DFT results

HSE06 run on zinc-blende ZnSe (F-43m), interstitial Mn (remark: a lower state may be missing; this method missed its lab check on levels) finished: luminescence band width at room temperature for capture of a hole by the defect with charge +1 = 0.54 eV
HSE06 run on zinc-blende CdTe (#216), Ptᵢ center (remark: a lower state may be missing; this method missed its lab check on levels) finished: PL band width W(300 K) for electron capture by the +1 state = 0.25 eV
HSE06 run on MgZnSe2 (P-4m2), W on Mg's site, an ordered alloy finished: PL band width W(300 K) for electron capture by the +2 state = 0.36 eV
DD-RSH-CAM run on cubic Dy2O3 (Ia-3), nickel at the dysprosium position, at the 8a Wyckoff position with 6 O nearest neighbours, average distance 2.28 Å (remark: this method missed its lab check on levels) finished: PL band width W(300 K) for electron capture by the 0 state = 0.73 eV
HSE06 run on GaAl7N8 (Cm), Gd on Al's site, an ordered alloy, on the 2a site with 4 N neighbours at a mean 1.90 Å finished: PL band width W(300 K) for electron capture by the +1 state = 0.56 eV